First-principles data

In2O3 (space group Pbcn); LDA (VWN) (remark: doubtful: it includes the strain energy of another functional's geometry); relative energy vs. the Ia-3 polymorph: 35.32 meV/atom
rhombohedral La2 O3 (space group R-3c); MACE-MPA-0 (machine-learned potential); relative energy vs. the Ia-3 polymorph: 65.36 meV/atom
rhombohedral O3 Y2 (space group R-3c); SevenNet-0 (machine-learned potential); relative energy vs. the Ia-3 polymorph: 49.72 meV/atom